First-principles data

Within r²SCAN, $\mathrm{C_{Be}}$ in wurtzite beryllia (q = +2) is found to have a C–O interatomic distance (3 closest O neighbours) of 1.42 angstrom, a C–O bond-stretching stiffness for each of the 3 O atoms closest to C of 9.3 eV/Å², an interatomic distance r(C–O) to the 4th closest O atom of 1.43 angstrom and a k$_{stretch}$(C–O) for the 4th nearest O of 8.4 eV/Å².